Simulation summary

InGa2Al3N6 [Cm], V_Al^{0} defect (site 3 of 3), 36-site supercell by r²SCAN -> mean radial displacement of the defect's first coordination shell (positive outward) 0.236 angstrom, largest atomic shift in the host crystal 0.272 angstrom
MoSSe [P-6m2], V_Se^{0} defect, 24-site supercell by PBE+D3(BJ) -> mean radial displacement of the defect's first coordination shell (positive outward) -0.050 angstrom, largest atomic shift in the host crystal 0.063 angstrom
CoAgAl2 [P4/mmm], neutral Co-on-Ag antisite, 32-atom cell by GGA-PBEsol -> mean radial displacement of the defect's first coordination shell (positive outward) -0.064 angstrom, largest atomic shift in the host crystal 0.081 angstrom
SnPb3Se4 [Pm-3m], Sn_Se^{0} defect (next to 4 Pb and 2 Sn), 32-site supercell by GGA-PBEsol -> mean radial displacement of the defect's first coordination shell (positive outward) 0.043 angstrom, largest atomic shift in the host crystal 0.047 angstrom
ordered In0.5Al1.5O3 [R3], V_In^{0} defect, 40-site supercell by GGA-PBE -> mean radial displacement of the defect's first coordination shell (positive outward) 0.083 angstrom, largest atomic shift in the host crystal 0.270 angstrom
NbSnSe4 [P-3m1], V_Sn^{0} defect, 24-site supercell by r²SCAN+D3(BJ) -> mean radial displacement of the defect's first coordination shell (positive outward) -0.029 angstrom, largest atomic shift in the host crystal 0.032 angstrom
ordered Hf0.5Zr0.5Mo2 [F-43m], V_Zr^{0} defect, 24-site supercell by GGA-PBEsol -> mean radial displacement of the defect's first coordination shell (positive outward) -0.013 angstrom, largest atomic shift in the host crystal 0.013 angstrom
half-Heusler niobium iron antimonide, V_Fe^{0} defect, 24-site supercell by GGA-PBEsol -> mean radial displacement of the defect's first coordination shell (positive outward) -0.051 angstrom, largest atomic shift in the host crystal 0.099 angstrom
Cd3SeTe2 [P3m1], V_Cd^{0} defect (next to 4 Te), 24-site supercell by GGA-PBE -> mean radial displacement of the defect's first coordination shell (positive outward) -0.246 angstrom, largest atomic shift in the host crystal 0.310 angstrom
SnSi7C8 [F-43m], neutral C vacancy (next to 3 Si and 1 Sn), 32-atom cell by LDA -> mean radial displacement of the defect's first coordination shell (positive outward) -0.027 angstrom, largest atomic shift in the host crystal 0.498 angstrom
BaSrGa4Te8 [C2], V_Te^{0} defect (site 2 of 4), 28-site supercell by GGA-PBEsol -> mean radial displacement of the defect's first coordination shell (positive outward) -0.281 angstrom, largest atomic shift in the host crystal 0.410 angstrom
bcc lithium, V_Li^{0} defect, 54-site supercell by GGA-PBE -> mean radial displacement of the defect's first coordination shell (positive outward) -0.193 angstrom, largest atomic shift in the host crystal 0.193 angstrom
L11 PtPd [R-3m], neutral Pd vacancy, 32-atom cell by GGA-PBEsol -> mean radial displacement of the defect's first coordination shell (positive outward) -0.056 angstrom, largest atomic shift in the host crystal 0.061 angstrom
LaRu2Si2 [I4/mmm], Si_Ru^{0} defect, 25-site supercell by GGA-PBEsol -> mean radial displacement of the defect's first coordination shell (positive outward) 0.105 angstrom, largest atomic shift in the host crystal 0.122 angstrom
Zn5S3Se2 [Cm], neutral Se-on-S antisite (site 2 of 3), 30-atom cell by GGA-PBEsol -> mean radial displacement of the defect's first coordination shell (positive outward) 0.087 angstrom, largest atomic shift in the host crystal 0.088 angstrom
NbMoN2 [P-6m2], V_Nb^{0} defect, 36-site supercell by GGA-PBEsol -> mean radial displacement of the defect's first coordination shell (positive outward) 0.093 angstrom, largest atomic shift in the host crystal 0.100 angstrom
hexagonal lanthanum oxide [P-3m1], V_O^{0} defect (6-fold site), (0001)-oriented, in-plane biaxial strain of +1.5%, supercell size 30 atoms by GGA-PBEsol -> mean radial displacement of the defect's first coordination shell (positive outward) 0.071 angstrom, largest atomic shift in the host crystal 0.071 angstrom
MoSeTe [P63mc], V_Te^{0} defect, 24-site supercell by rev-vdW-DF2 -> mean radial displacement of the defect's first coordination shell (positive outward) -0.072 angstrom, largest atomic shift in the host crystal 0.089 angstrom
HfC [P63mc], neutral C vacancy (site 2 of 2), 32-atom cell by GGA-PBE -> mean radial displacement of the defect's first coordination shell (positive outward) 0.006 angstrom, largest atomic shift in the host crystal 0.179 angstrom
CdZnIn4O8 [F-43m], V_In^{0} defect, 28-site supercell by GGA-PBEsol -> mean radial displacement of the defect's first coordination shell (positive outward) 0.204 angstrom, largest atomic shift in the host crystal 0.262 angstrom
BaSrTi2O6 [R3m], neutral O vacancy (5-fold site), 30-atom cell by GGA-PBEsol -> mean radial displacement of the defect's first coordination shell (positive outward) 0.182 angstrom, largest atomic shift in the host crystal 0.250 angstrom
CoNiCu [P3m1], V_Ni^{0} defect, 27-site supercell by GGA-PBE -> mean radial displacement of the defect's first coordination shell (positive outward) -0.027 angstrom, largest atomic shift in the host crystal 0.044 angstrom
TaMnB4 [R3m], V_B^{0} defect (site 2 of 4), (0001)-oriented, in-plane biaxial strain of +1%, supercell size 24 atoms by GGA-PBEsol -> mean radial displacement of the defect's first coordination shell (positive outward) 0.181 angstrom, largest atomic shift in the host crystal 0.195 angstrom
Ru [Fm-3m], neutral Ru vacancy, 27-atom cell by r²SCAN -> mean radial displacement of the defect's first coordination shell (positive outward) 0.031 angstrom, largest atomic shift in the host crystal 0.031 angstrom